With r2SCAN, we obtain for a two-dimensional structure of Pd2Te2SeS (remark: doubtful) an E_vac − EF of 6.12 eV.
Calculations on a (10-11)-oriented surface of CaSn2Bi2 (space group R-3m) (11.6 Å film) with r2SCAN yield an E_vac − EF of 4.32 eV.
With HSE06, we obtain for a film with its surfaces parallel to the (100) planes of PdAu (about 9 Å thick ({0001} on the underlying hexagonal axes), with Hg for the outermost Au) (remark: doubtful: the cells may differ in a second way, such as a distortion that only some of them made, so their differences needn't come from the stated change) an E_vac − EF of 4.63 eV.
With r2SCAN+SOC, we obtain for a (100)-oriented surface of SrPdSi3 (space group I4mm) (4.3 Å film) an E_vac − EF of 3.84 eV.